Computed values

Formula & Space group & Case & Theory & Result \\
\hline
MgMn & Pm-3m, no. 221 & - & r²SCAN & density of states within about 0.4 eV of the Fermi energy 0.386 states/eV per atom; highest spin moment of any atom 4.085 μ_B \\
δ-TiH2 & Fm-3m, no. 225 & F replacing H, 1/16 substitution & GGA-PBEsol & ΔE_sub -1.9 eV \\
Zn4TeSSe2 & Cm, no. 8 & - & PET-OMAD-S (machine-learned potential) & modulus of rigidity (Hill average) 27.15 GPa; Young's modulus (Voigt–Reuss–Hill average) 70.89 GPa; highest Gamma-point phonon wavenumber of the calculated cell 298.4 cm-1; ΔH_mix relative to Zn2SSe (Cm) and Zn2TeSe (Cm) 20.37 meV per atom \\
GeCrTe3 & - & atomically thin sheet & DFT-LDA & EA 4.9 eV \\